{"formula": "MgCd₃S₂Se₂(010)", "sg": "Cm", "case": "6.3 Å thick film", "xc": "DFT-PBEsol", "average nearest-neighbor distance [Å]": 2.481, "film thickness measured between the outermost atomic centers [Å]": 4.683, "shortest interatomic distance [Å]": 2.388}
{"formula": "ordered Hf₀.₅Zr₀.₅Si(010)", "sg": "P2₁/m", "case": "3.8 Å thick film", "xc": "DFT-PBE", "average nearest-neighbor distance [Å]": 2.577, "film thickness measured between the outermost atomic centers [Å]": 2.136, "shortest interatomic distance [Å]": 2.433}
{"formula": "ordered AlP₀.₇₅As₀.₂₅(010)", "sg": "Cm", "case": "5.9 Å thick film", "xc": "DFT-PBEsol", "average nearest-neighbor distance [Å]": 2.355, "film thickness measured between the outermost atomic centers [Å]": 4.476, "shortest interatomic distance [Å]": 2.320}
{"formula": "CdHg₂Te₃(112̄0)", "sg": "P3m1", "case": "4.6 Å thick film", "xc": "DFT (r2SCAN)", "average nearest-neighbor distance [Å]": 2.763, "film thickness measured between the outermost atomic centers [Å]": 2.838, "shortest interatomic distance [Å]": 2.762}
{"formula": "ordered W₀.₅Mo₀.₅Se₂", "sg": "Pmma", "case": "two-dimensional crystal, 2-layer-thick film", "xc": "PBE+D3(BJ)", "average nearest-neighbor distance [Å]": 2.533, "geometric thickness (center to center of the outermost atoms) [Å]": 9.761, "average interlayer distance d [Å]": 6.397}
{"formula": "V₂WTi(110)", "sg": "Fm3̄m", "case": "6.5 Å thick film", "xc": "DFT-PBEsol", "average nearest-neighbor distance [Å]": 2.569, "film thickness measured between the outermost atomic centers [Å]": 4.466, "shortest interatomic distance [Å]": 2.533}
{"formula": "LiGeSi", "sg": "R3m", "case": "(11-20) surface, 9.7 Å film", "xc": "DFT-PBE", "average nearest-neighbor distance [Å]": 2.507, "film thickness measured between the outermost atomic centers [Å]": 8.250, "shortest interatomic distance [Å]": 2.368}
{"formula": "MgSnN₂(112̄0)", "sg": "P3m1", "case": "6.8 Å thick film", "xc": "DFT-PBEsol", "average nearest-neighbor distance [Å]": 2.010, "film thickness measured between the outermost atomic centers [Å]": 5.265, "shortest interatomic distance [Å]": 1.946}
{"formula": "In2AlP3", "sg": "Imm2", "case": "(010) surface, 18.2 Å film", "xc": "DFT-PBEsol", "average nearest-neighbor distance [Å]": 2.423, "film thickness measured between the outermost atomic centers [Å]": 16.47, "shortest interatomic distance [Å]": 2.358}
{"formula": "2H-Ag(0001)", "case": "7.1 Å thick film", "xc": "DFT (r2SCAN)", "average nearest-neighbor distance [Å]": 2.886, "film thickness measured between the outermost atomic centers [Å]": 4.697, "shortest interatomic distance [Å]": 2.886}
{"formula": "HfNbSe₄", "sg": "P2/m", "case": "two-dimensional crystal, 1 ML", "xc": "PBE+D3(BJ)", "average nearest-neighbor distance [Å]": 2.624, "geometric thickness (center to center of the outermost atoms) [Å]": 3.289, "lattice constant a [Å]": 3.568, "b lattice parameter [Å]": 6.210}
{"formula": "MnAlGe", "case": "(100) slab, ~8 Å thick, outermost Mn replaced by Fe", "xc": "DFT-PBEsol", "average nearest-neighbor distance [Å]": 2.449, "geometric thickness (center to center of the outermost atoms) [Å]": 6.134, "nearest-neighbour distance from a substitution site to the rest of the slab [Å]": 2.377}
{"formula": "HgSnNP(112̄0)", "sg": "P3m1", "case": "7.9 Å thick film", "xc": "DFT-PBE", "average nearest-neighbor distance [Å]": 2.185, "film thickness measured between the outermost atomic centers [Å]": 6.565, "shortest interatomic distance [Å]": 1.981}
{"formula": "Sr₂HfZrO₆(001)", "sg": "P2₁/c", "case": "5.9 Å thick film", "xc": "DFT-PBE", "average nearest-neighbor distance [Å]": 2.092, "film thickness measured between the outermost atomic centers [Å]": 4.815, "shortest interatomic distance [Å]": 1.936}
{"formula": "rock salt InN(001)", "sg": "Fm3̄m", "case": "7.1 Å thick film", "xc": "DFT-PBE", "average nearest-neighbor distance [Å]": 2.334, "film thickness measured between the outermost atomic centers [Å]": 4.668, "shortest interatomic distance [Å]": 2.333}
{"formula": "SnCdSeTe(112̄0)", "sg": "R3m", "case": "8.7 Å thick film", "xc": "DFT-PBE", "average nearest-neighbor distance [Å]": 2.717, "film thickness measured between the outermost atomic centers [Å]": 7.689, "shortest interatomic distance [Å]": 2.630}